| Formula | Symmetry | Method | Theoretical minimum direct band gap [eV] |
|---|---|---|---|
| rhombohedral YSc2In2N5 | R-3m, No. 166 | HSE06 | 3.042 |